r2SCAN meta-GGA run on Sc2HfAg [P4/mmm, no. 123] finished: electrons per atom (filled shells, Sc 3d) = 1.8, band centre from the Fermi level (filled shells, Sc 3d) = -1.18 eV, electrons per atom (filled shells, Hf 5d) = 3.2, band centre from the Fermi level (filled shells, Hf 5d) = -1.07 eV, electrons per atom (filled shells, Ag 4d) = 9.8, band centre from the Fermi level (filled shells, Ag 4d) = -5.17 eV
r2SCAN+rVV10 run on Ba2Ag4SnSb3 [P-4m2, no. 115] finished: electrons per atom (filled shells, Ba 5p) = 6.0, band centre from the Fermi level (filled shells, Ba 5p) = -13.66 eV, electrons per atom (filled shells, Ag 4d) = 9.8, band centre from the Fermi level (filled shells, Ag 4d) = -4.90 eV, electrons per atom (filled shells, Sn 5s) = 1.7, band centre from the Fermi level (filled shells, Sn 5s) = -6.89 eV